DD-PBE0 on HSE06 geometries predicts that C on O's site next to N on O's site in monoclinic ZrO2 (space group P21/c) (charge 0, spin 1/2, on the O site with 4 Zr at a mean 2.21 Å and the O site with 3 Zr at a mean 2.09 Å, about C1 symmetry, nucleus: Zr with 5 O at 2.05 to 2.20 Å, 1 N at 2.11 Å and 1 C at 2.17 Å, 2.11 Å from the atom with the most spin) (remark: this charge is never the stable one; the isotropic part lacks core polarization) has a ⁹¹Zr anisotropic hyperfine coupling constant b (A∥ = a + 2b) of 0.72 MHz.
PBEsol on HSE06 geometries gives Hf on Ga's site next to a vacancy of Ga in β-Ga2O3 (space group C2/m) (charge 0, spin 1, on the Ga site with 4 O at a mean 1.84 Å and the Ga site with 4 O at a mean 1.84 Å, about C2h symmetry, nucleus: Ga with 4 O at 1.83 to 1.88 Å, 3.28 Å from the atom with the most spin, mean of 4 alike) a ⁶⁹Ga quadrupole coupling constant of 15.0 MHz and an atomic spin population (Voronoi partitioning) of -0.001 electrons.
DD-PBE0 on r2SCAN geometries predicts that an extra Ru atom in amorphous GeSe (Fermi level at mid-gap) (remark: not checked against measurements; a learned potential made the glass) has a thermodynamically stable charge state of 0.00 e.
DFT-r2SCAN gives a Ga atom (bonded to 5 O; 3.72 Å from the defect) at an O vacancy with one H 2.6 Å away (charge -1; as H on metal; the missing O was bonded to 1 In and 2 Ga; the metals nearest to the vacant site are Ga at 1.4 Å, In at 1.9 Å, Ga at 2.1 Å, Zn at 3.1 Å and Ga at 3.4 Å) in amorphous In-Ga-Zn oxide (In:Ga:Zn = 1:4:1) (remark: such values missed their lab check; a learned potential made the glass; metals trap two of the electrons, and in HSE06 such forms are almost never as stable as charge +1) a ⁷¹Ga C_Q of 10.6 MHz and an asymmetry parameter of the nuclear quadrupole interaction of 0.56.
HSE06+rVV10 on r2SCAN+rVV10 geometries gives one Cs atom on free-standing graphene with a divacancy whose 4 rim atoms are alternately substituted by N and O (remark: the same calculation in r2SCAN+rVV10 missed its lab check) a binding energy at the most stable site, relative to the free atom (positive = bound) of 2.68 eV, a saddle-point energy for permeation relative to the free atom of 3.90 eV, an energy of the lowest-energy site referenced to the adatom on the pristine sheet of -1.03 eV and an E_TS for penetration vs. adatom on the pristine sheet of 5.55 eV.
RPBE on r2SCAN geometries predicts that Ni migration by the vacancy mechanism in TiSi2 (space group Cmcm) (on Si's site, paired with a vacancy of Si, axes a < c < b, rich limits set by the pure elements or spontaneous vacancies, ignoring other compounds) (remark: the same calculation in r2SCAN missed its lab check; diffusion in real samples may be far faster) has a Ti-rich activation energy for diffusion via equilibrium vacancies of 1.47 eV and a Si-rich activation energy for diffusion via equilibrium vacancies of 2.16 eV.
r2SCAN+rVV10 predicts that interstitial H near the interface of amorphous HfO2 on monolayer WS2 (0.4 Å into the monolayer WS2 from interface 1, bonded to 1 O at charge +1, bonded to 1 Hf at charge -1) (remark: one site in one model; a metastable level in HSE06; its depth differs with its charge; the same calculation in HSE06 missed its lab check) has an energy separation from the monolayer WS2 VBM up to the (0/-1) transition level of 0.19 eV.
DFT-r2SCAN predicts that cleavage through a sheet of Sb on N sites in the (10-10) plane of AlN (space group P63mc) (wurtzite structure, 1.62 Sb per nm² or 1 per 4 primitive cells of the plane, neutral cell, cut between atomic planes 1.79 Å apart, with Al and N outermost on both sides) has an unrelaxed W_sep at large separation of 5.055 J m⁻².
ωB97M-V/SMD//B3LYP-D4 gives the 2nd intermediate of water cleaving the Si–N bond of SiF3–NHSiH3 (cluster model, silicon nitride) in aqueous solution (1 further explicit water, in pure water, associative path; at this point: adduct) a Si(central)–N(leaving) Wiberg index of 0.42, an IAO partial charge of the central Si of 2.01 e, an IAO charge q(N) of the leaving atom of -0.95 e and a Wiberg index of the Si–O bond just formed of 0.76.
harmonic transition-state theory on rev-vdW-DF2 gives the elementary step cyclo[CH(SiI)CHCHCHCH]_ads → Cp_ads + SiI_ads at the silicon-terminated Mo5Si3(110) surface (remark: this method missed its lab check on barriers; a bond is so stretched that an adsorbate may be little more than its pieces; the barrier may be far too high, as the path may not begin at the reactant's lowest pose) a 200 °C forward rate constant, log10(k/s⁻¹) of 5.5, a 300 °C forward rate constant, log10(k/s⁻¹) of 7.0 and a 400 °C forward rate constant, log10(k/s⁻¹) of 8.0.
DFT-r2SCAN gives the (F_O + Ba_Hf) complex in monoclinic hafnia (space group P21/c, No. 14) (global-minimum configuration found for each charge state) (remark: not checked against measurements) a lowest diagonal component of the elastic dipole tensor in its principal axes, for charge state -1 and a Fermi level at the valence band edge (positive if it swells the crystal) of 14.8 eV, an intermediate principal value of the elastic dipole tensor (positive = expansive) for charge state -1, Fermi level at the VBM of 24.2 eV and an elastic dipole tensor, max. principal value (q = -1, E_F at VBM, > 0 for expansion) of 35.2 eV.
RPBE on r2SCAN geometries gives an Y_Zr center in zirconium nitride (space group Fm-3m, No. 225) (remark: not checked against measurements) a dissolution energy of Y with elemental bulk Y and Zr as reference states of 0.14 eV.
r2SCAN with semicore states predicts that an O atom (bonded to 1 In and 2 Ga at 1.78 to 2.11 Å) in indium gallium oxide (amorphous, 1 In per 5 Ga) (defect-free, melt-quenched sample 3) (remark: such values missed their lab check; a learned potential made the glass) has a C_Q (e²qQ/h) of ¹⁷O of 5.71 MHz.
DFT-HSE06 predicts that the (N_O + Al_Ge) complex in quartz-type germania (charge 0, spin 1, about C1 symmetry, nucleus: O with 2 Ge at 1.74 Å, 3.05 Å from the atom with the most spin) has an isotropic hyperfine parameter a for ¹⁷O of -3.46 MHz, an anisotropic ¹⁷O hyperfine coupling constant b (A∥ = a + 2b) of -1.11 MHz, a nuclear quadrupole coupling constant of ¹⁷O of -7.56 MHz, a nuclear quadrupole coupling asymmetry η of 0.63, an atomic spin population (Voronoi partitioning) of 0.011 electrons and a site-projected net spin of s character (PAW sphere) of 0.001 electrons.
DFT-r2SCAN gives Pmc2₁ MgZnO2 with an Ce-for-Mg substitution level of 3.12% (6.6×10²⁰ cm⁻³) (ordered alloy, neutral dopants in a periodic supercell, undoped r2SCAN lattice parameters, without SOC) (remark: the same calculation in HSE06 missed its lab check) an E_F − E_V of 3.387 eV, an absorption-edge blueshift of 0.735 eV, an optical effective mass of electrons m*_opt of 0.455 m_e and an intraband plasma frequency of 1.42 eV.
harmonic transition-state theory on r2SCAN+rVV10//rev-vdW-DF2 predicts that the reaction C2* → 2 C* on Al/Co-terminated CoAl(110) precovered with 14.3 Al per nm² (surface cell area 0.91 nm²) (remark: the same calculation in rev-vdW-DF2 missed its lab check on clean surfaces' barriers; an adsorbed state may be short-lived; the barrier may be too high, as the path starts above the reactants' lowest state; the surface itself rearranges; the slab's lower magnetic state isn't used) has a 200 °C forward rate constant, log10(k/s⁻¹) of 0.1, a 300 °C forward rate constant, log10(k/s⁻¹) of 2.4 and a 400 °C forward rate constant, log10(k/s⁻¹) of 3.9.
LAK on r2SCAN geometries predicts that a Ga atom (bonded to 5 O at 1.92 to 2.04 Å) in gallium zinc oxide (amorphous, 5 Ga per 1 Zn) (defect-free, melt-quenched sample 4) (remark: such values missed their lab check; a learned potential made the glass) has a ⁷¹Ga C_Q of 10.4 MHz.
DFT-PBEsol gives a single Zn adatom on uncoated MgO(100) (remark: the same calculation in r2SCAN+rVV10 missed its lab check on metal adatoms) a ΔE_ads from the free atom (negative = exothermic) of -0.193 eV.
rev-vdW-DF2 predicts that CH3CH2I adsorbed on Rh(111) precovered with 1.3 hfac per nm² (1.57 nm² cell, hfac: hexafluoroacetylacetonate) (remark: this method missed its lab check on clean surfaces) has a ΔE_ads (negative for stable adsorption) of -1.60 eV.
optB86b-vdW on r2SCAN geometries gives W impurity in aluminum (space group Fm-3m, No. 225) (remark: the same calculation in r2SCAN missed its lab check on differences between solutes) a Q_vac (equilibrium, from the most stable site) of 2.91 eV.
rev-vdW-DF2 gives Cu(acac)2 adsorbed on Al-terminated θ-CuAl2(001) precovered with 16.4 H per nm² (1.83 nm² cell, acac: acetylacetonate) (remark: this method missed its lab check on clean surfaces; the surface itself rearranges; the layer rearranges into a higher form than its reference, and a lower one may exist; may include a further rebuilding of the surface) a ΔE_ads (negative for stable adsorption) of -4.18 eV.
RPBE predicts that the clean TiC(100) surface with an adsorbed Pd_3 cluster (adsorbed without reacting with the surface) (remark: the same calculation in r2SCAN+rVV10 missed its lab check) has a total energy difference, heaped or upright configuration minus flat-lying configuration of 1.44 eV.
DFT-PBEsol predicts that Fe_1 on Nb(110) (remark: the same calculation in r2SCAN+rVV10 missed its lab check on barriers; functionals disagree on its spin) has an E_d (hopping, easiest direction) of 0.379 eV.
DFT-HSE06 gives an As_O center in tetragonal rutile tin dioxide (atoms exchanged with reservoirs of the pure elements) (remark: a lower state may be missing; not checked against measurements) an E_form at the VBM (q = +1) of 4.75 eV and an E_form at the VBM (q = 0) of 7.42 eV.